Task: estimate the r2SCAN result for Ti6Sn2C [P-3m1, #164].
Answer: volume 16 Å³/atom

Task: estimate the HSE06 result for CuSiO3 [Pmma, #51].
Answer: sizes of the largest moments within atomic spheres (Cu) 0.77 μB

Task: estimate the r²SCAN+rVV10 result for InGaThBr6 [P-31c, #163].
Answer: formation energy -1.3 eV/atom

In experiments on Fe (Im-3m), the plasma energy is 3.94 eV (from infrared Drude fit, optical).
Task: estimate the r2SCAN result for Fe [R-3m, #166].
Answer: plasma frequency 6.48 eV, rms Fermi velocity 4.72 ×10⁵ m/s, resistivity times mean free path 7.98 ×10⁻¹⁶ Ω m², lowest plasma frequency 6.06 eV, highest plasma frequency 6.67 eV and resistivity times mean free path along best axis 7.45 ×10⁻¹⁶ Ω m²

Q: What does r²SCAN+rVV10 give for TlGaZrBr6 [P-31c]?
A: The electrons per atom (filled shells, Tl 6s) is 2.0, the band centre from the valence band top (filled shells, Tl 6s) is -3.98 eV, the electrons per atom (filled shells, Tl 6p) is 0.8, the electrons per atom (filled shells, Ga 4s) is 1.9, the band centre from the valence band top (filled shells, Ga 4s) is -2.85 eV and the electrons per atom (filled shells, Ga 4p) is 1.0.

Q: What does r2SCAN give for Mn6Co5Ru [Immm]?
A: The shear modulus is 104 GPa, the Young's modulus is 266 GPa, the Poisson ratio is 0.28, the density is 8.48 g/cm³, the hydrostatic bulk modulus is 201 GPa and the universal anisotropy index is 0.43.

Task: estimate the r2SCAN result for SrMg2Au2Sn2 [R-3m, #166].
Answer: bulk modulus 56 GPa

Q: What does r2SCAN give for Ni12CuZn3 [P4/mmm, #123]?
A: The states at the Fermi level is 0.71 per eV per atom.

Q: What does HSE06 give for TiSnS4 [P2/m, #10]?
A: The calculated least direct gap is 1.27 eV, the calculated band gap with spin-orbit coupling is 0.43 eV and the calculated least direct gap with spin-orbit coupling is 1.26 eV.

Q: What does r²SCAN+rVV10 give for C12H10N10Zn [P-1, #2]?
A: The mean Bader charge (Zn) is 1.27 e, the mean Bader charge (C) is 0.37 e, the mean Bader charge (N) is -0.70 e and the mean Bader charge (H) is 0.13 e.

Q: What does HSE06 give for CaAg2F8 [P4/mcc, #124]?
A: The calculated band gap is 3.4 eV.

Q: What does r2SCAN give for CuZn15 [P-6m2, #187]?
A: The mean Bader basin volume (Cu) is 13.5 Å³ and the mean Bader basin volume (Zn) is 13.8 Å³.